Simulation summary

When Tl₂S (P6₃/mmc) is calculated with optB86b-vdW, the density is 7.98 g/cm³. In experiments on Tl2S (R-3), the density is 8.39 g/cm³ (298 K).